First-principles data

| compound | space group | functional | result |
|---|---|---|---|
| alpha-Zr₅Si₄ | - | r2SCAN | mean Bader basin volume (Zr) 15.3 Å³; mean Bader basin volume (Si) 22.5 Å³ |
| NaN3 | C2/m | r2SCAN | mean Bader basin volume (Na) 8.6 Å³; mean Bader basin volume (N) 15.8 Å³ |
| BaAgB₉O₁₅ | R3c | r2SCAN | mean Bader basin volume (Ag) 21.3 Å³; mean Bader basin volume (Ba) 25.9 Å³; mean Bader basin volume (B) 1.5 Å³; mean Bader basin volume (O) 16.2 Å³ |
| strontium nitride Sr₃N | P6₃/mcm | r²SCAN+rVV10 | mean Bader basin volume (Sr) 41.7 Å³; mean Bader basin volume (N) 22.8 Å³ |
| GdPt intermetallic | Pnma | r2SCAN | mean Bader basin volume (Gd) 17.4 Å³; mean Bader basin volume (Pt) 27.8 Å³ |
| Ni₅PdPt₆ intermetallic | Cmmm | r2SCAN | mean Bader basin volume (Ni) 10.0 Å³; mean Bader basin volume (Pd) 13.9 Å³; mean Bader basin volume (Pt) 16.4 Å³ |
| Ti2Ta5 | I4/mmm | r2SCAN | mean Bader basin volume (Ti) 13.8 Å³; mean Bader basin volume (Ta) 19.6 Å³ |
| Zr2Ni2Sn | Cmmm | r2SCAN | mean Bader basin volume (Zr) 14.8 Å³; mean Bader basin volume (Ni) 15.8 Å³; mean Bader basin volume (Sn) 26.5 Å³ |
| CaCe₂PN₅ | I4/mcm | r2SCAN | mean Bader basin volume (Ca) 12.4 Å³; mean Bader basin volume (Ce) 15.6 Å³; mean Bader basin volume (P) 3.6 Å³; mean Bader basin volume (N) 14.0 Å³ |
| C₁₆H₂₀O₂ | P-1 | r²SCAN+rVV10 | mean Bader basin volume (C) 9.4 Å³; mean Bader basin volume (H) 6.4 Å³; mean Bader basin volume (O) 14.2 Å³ |
| V₂FeNi₆ intermetallic | C2/m | r2SCAN | mean Bader basin volume (V) 9.3 Å³; mean Bader basin volume (Fe) 11.1 Å³; mean Bader basin volume (Ni) 11.6 Å³ |
| rubidium thallium molybdenum bromide RbTlMoBr₆ | P-31c | r²SCAN+U+rVV10 | mean Bader basin volume (Rb) 29.2 Å³; mean Bader basin volume (Tl) 25.8 Å³; mean Bader basin volume (Mo) 15.1 Å³; mean Bader basin volume (Br) 40.4 Å³ |
| V₂O₄(SO₄) | Pnma | r²SCAN+rVV10 | mean Bader basin volume (V) 7.2 Å³; mean Bader basin volume (S) 3.6 Å³; mean Bader basin volume (O) 15.8 Å³ |
| LaCmO₂Cl₂ | P4mm | r2SCAN | mean Bader basin volume (La) 18.7 Å³; mean Bader basin volume (Cm) 18.0 Å³; mean Bader basin volume (O) 12.4 Å³; mean Bader basin volume (Cl) 25.9 Å³ |
| Ba₄NiZn₃ intermetallic | Pmm2 | r2SCAN | mean Bader basin volume (Ba) 37.2 Å³; mean Bader basin volume (Ni) 32.6 Å³; mean Bader basin volume (Zn) 34.1 Å³ |
| CaZn₂ intermetallic | P6/mmm | r2SCAN | mean Bader basin volume (Ca) 14.6 Å³; mean Bader basin volume (Zn) 24.9 Å³ |
| Zr₄MoCu₃ intermetallic | P4/mmm | r2SCAN | mean Bader basin volume (Zr) 15.6 Å³; mean Bader basin volume (Mo) 21.8 Å³; mean Bader basin volume (Cu) 19.1 Å³ |
| C₃₃H₃₄BLiN₂O₆ | P1 | r²SCAN+rVV10 | mean Bader basin volume (Li) 3.0 Å³; mean Bader basin volume (B) 1.5 Å³; mean Bader basin volume (C) 10.3 Å³; mean Bader basin volume (O) 16.0 Å³; mean Bader basin volume (N) 11.6 Å³; mean Bader basin volume (H) 6.7 Å³ |
| C₂₀H₂₄Mo₂N₂O₈ | P-1 | r²SCAN+rVV10 | mean Bader basin volume (N) 13.8 Å³; mean Bader basin volume (H) 6.4 Å³; mean Bader basin volume (Mo) 13.6 Å³; mean Bader basin volume (C) 9.4 Å³; mean Bader basin volume (O) 16.0 Å³ |
| LaNi₂Al₉ intermetallic | P6/mmm | r2SCAN | mean Bader basin volume (La) 25.5 Å³; mean Bader basin volume (Ni) 32.0 Å³; mean Bader basin volume (Al) 13.0 Å³ |
| Li₃Cu₂HP₄O₁₄ | P-1 | r²SCAN+U | mean Bader basin volume (Li) 3.2 Å³; mean Bader basin volume (Cu) 10.9 Å³; mean Bader basin volume (H) 1.0 Å³; mean Bader basin volume (P) 2.8 Å³; mean Bader basin volume (O) 15.8 Å³ |
| Zr₄NiZn₃ intermetallic | P4/mmm | r2SCAN | mean Bader basin volume (Zr) 16.3 Å³; mean Bader basin volume (Ni) 18.9 Å³; mean Bader basin volume (Zn) 19.6 Å³ |
| rubidium praseodymium terbium telluride Rb₃PrTb₂Te₆ | C2/m | r²SCAN+rVV10 | mean Bader basin volume (Rb) 29.7 Å³; mean Bader basin volume (Pr) 22.3 Å³; mean Bader basin volume (Tb) 18.6 Å³; mean Bader basin volume (Te) 50.7 Å³ |
| sodium calcium cerium fluoride NaCaCeF₆ | P3 | r²SCAN+U | mean Bader basin volume (Na) 8.5 Å³; mean Bader basin volume (Ca) 11.3 Å³; mean Bader basin volume (Ce) 16.0 Å³; mean Bader basin volume (F) 13.6 Å³ |